Calculations on an O atom (bonded to 1 In and 3 Zn; 3.36 Å from the defect) at an O vacancy holding two H (charge 0; as two H on metals; the missing O was bonded to 2 In and 2 Zn; nearest metals Zn at 2.1 Å, Zn at 2.1 Å, In at 2.2 Å, In at 2.8 Å and Zn at 3.2 Å) in amorphous oxide of In and Zn in the atomic ratio 1:5 with r2SCAN meta-GGA (remark: not checked against measurements; a learned potential made the glass; with the core hole its sign may differ) yield an initial-state contribution to the O 1s binding energy shift from the average over O atoms in the defect-free film of -0.28 eV and an initial-state O 1s core-level binding energy shift relative to the same atom in the defect-free structure of -0.09 eV.
Calculations on an O atom (bonded to 4 Zn; 2.58 Å from the defect) at interstitial H (charge -1; as a hydroxyl; nearest metals Zn at 2.4 Å, Zn at 2.5 Å, Zn at 2.6 Å, Zn at 2.6 Å and Zn at 2.8 Å) in amorphous oxide of Ga and Zn in the atomic ratio 1:5 with r2SCAN meta-GGA (remark: not checked against measurements; a learned potential made the glass; it may ionize in a larger cell; metals trap two of the electrons, and in HSE06 such forms are almost never as stable as charge +1; includes a lasting rearrangement of the glass; without the cell's charged background, about 0.2 eV higher per unit of positive charge; with the core hole its sign may differ) yield an initial-state contribution to the O 1s binding energy shift from the average over O atoms in the defect-free film of 0.47 eV and an initial-state O 1s core-level binding energy shift relative to the same atom in the defect-free structure of 0.40 eV.
Calculations on an O atom (neighbours Ga at 1.92 Å (which has 4 O), Ga at 1.97 Å (5 O), Ga at 1.98 Å (4 O), In at 2.43 Å (6 O)) in a-In–Ga–Zn–O with cation ratio In:Ga:Zn = 2:3:1 (undefected host, quenched structure no. 6) with r2SCAN meta-GGA (remark: not checked against measurements; a learned potential made the glass) yield an initial-state contribution to the O 1s binding energy shift from the average over O atoms in the defect-free film of 0.55 eV.
Calculations on an O atom (bonded to 2 Ga and 1 Zn; 3.63 Å from the defect) at an O vacancy holding one H (charge -1; as H on metal; the missing O was bonded to 2 Ga and 1 Zn; nearest metals Ga at 1.8 Å, Ga at 1.9 Å, Ga at 3.1 Å, Ga at 3.1 Å and Zn at 3.3 Å) in amorphous oxide of Ga and Zn in the atomic ratio 2:1 with r2SCAN meta-GGA (remark: not checked against measurements; a learned potential made the glass; metals trap two of the electrons; without the cell's charged background, about 0.2 eV higher per unit of positive charge; with the core hole its sign may differ) yield an initial-state contribution to the O 1s binding energy shift from the average over O atoms in the defect-free film of -0.01 eV and an initial-state O 1s core-level binding energy shift relative to the same atom in the defect-free structure of -0.19 eV.
Calculations on an O atom (bonded to 2 In and 1 Zn; 3.21 Å from the defect) at an O vacancy with one H 3.1 Å away (charge -1; as H on metal; the missing O was bonded to 1 In, 1 Ga and 2 Zn; the metals nearest to the vacant site are In at 1.7 Å, In at 2.1 Å, Zn at 2.2 Å, Ga at 2.7 Å and Zn at 3.2 Å) in amorphous In-Ga-Zn oxide (In:Ga:Zn = 1:1:2) with r2SCAN meta-GGA (remark: not checked against measurements; a learned potential made the glass; metals trap two of the electrons, and in HSE06 such forms are almost never as stable as charge +1; includes a lasting rearrangement of the glass; without the cell's charged background, about 0.2 eV higher per unit of positive charge; with the core hole its sign may differ) yield an initial-state contribution to the O 1s binding energy shift from the average over O atoms in the defect-free film of -0.18 eV and an initial-state O 1s core-level binding energy shift relative to the same atom in the defect-free structure of -0.17 eV.
With r2SCAN meta-GGA, we obtain for an O atom (bonded to 2 In and 1 Zn; 3.91 Å from the defect) at interstitial H (charge +1; as a hydroxyl; nearest metals In at 2.5 Å, In at 2.6 Å, Ga at 2.9 Å, In at 3.2 Å and In at 3.5 Å) in low-density non-crystalline InGaZnO₄ (mass density 5.53 g/cm³) (remark: not checked against measurements; a learned potential made the glass; without the cell's charged background, about 0.2 eV higher per unit of positive charge; with the core hole its sign may differ) an initial-state contribution to the O 1s binding energy shift from the average over O atoms in the defect-free film of -0.11 eV and an initial-state O 1s core-level binding energy shift relative to the same atom in the defect-free structure of 0.20 eV.
With r2SCAN meta-GGA, we obtain for an O atom (bonded to 1 In and 2 Ga; 3.71 Å from the defect) at interstitial H (charge -1; as a hydroxyl; nearest metals Ga at 2.5 Å, Zn at 2.7 Å, In at 2.7 Å, Ga at 3.0 Å and In at 3.0 Å) in a-In–Ga–Zn–O with cation ratio In:Ga:Zn = 1:4:1 (remark: not checked against measurements; a learned potential made the glass; it may ionize in a larger cell; metals trap two of the electrons, and in HSE06 such forms are almost never as stable as charge +1; includes a lasting rearrangement of the glass; without the cell's charged background, about 0.2 eV higher per unit of positive charge; with the core hole its sign may differ) an initial-state contribution to the O 1s binding energy shift from the average over O atoms in the defect-free film of -0.62 eV and an initial-state O 1s core-level binding energy shift relative to the same atom in the defect-free structure of 0.04 eV.
Calculations on an O atom (bonded to 3 Ga; to 1 In and 3 Ga without the defect; 3.55 Å from the defect) at an O vacancy (charge +2; the missing O was bonded to 1 In and 2 Ga; nearest metals Ga at 2.1 Å, Ga at 2.2 Å, In at 2.9 Å, In at 3.3 Å and Ga at 3.4 Å) in amorphous oxide of In and Ga in the atomic ratio 1:2 with r2SCAN meta-GGA (remark: not checked against measurements; a learned potential made the glass; without the cell's charged background, about 0.2 eV higher per unit of positive charge; with the core hole its sign may differ) yield an initial-state contribution to the O 1s binding energy shift from the average over O atoms in the defect-free film of 0.10 eV and an initial-state O 1s core-level binding energy shift relative to the same atom in the defect-free structure of -0.08 eV.